DFT results

formula  space group  theory  remark  E_mix (ref. VMnO3 and VGaO3, both R32) [meV/atom]
V2MnGaO6  R3  DFT (LDA)  doubtful: it includes the strain energy of another functional's geometry  -4.961